DFT results

Calculations on the etch step (*O)Si(OH)3 + H3PO4(g) → *OH + Si(OH)3(OPO(OH)2)(g) (H3PO4 breaking the last Si-O back bond; once the site has reacted with 2 H2O) on (101) surface of α-cristobalite SiO2 with a single-silanol density of 4.9 nm⁻² (supercell cross-section 1.63 nm²) with transition-state theory on HSE06-D3(BJ)//r2SCAN+rVV10 with a CCSD(T) cluster correction (remark: r2SCAN+rVV10 missed its lab check on barriers) yield a log10 of the rate of crossing the barrier in s⁻¹ (from the gas at 1 Torr, per free site, 250 °C) of -7.8, a log10 of the rate of crossing the barrier in s⁻¹ (from the gas at 1 Torr, per free site, 600 °C) of -5.0, a log10 of the rate constant of crossing the barrier in s⁻¹ (from the adsorbed state, 25 °C) of -21.5, a log10 of the rate constant of crossing the barrier in s⁻¹ (from the adsorbed state, 250 °C) of -7.1 and a log10 of the rate constant of crossing the barrier in s⁻¹ (from the adsorbed state, 600 °C) of 0.6.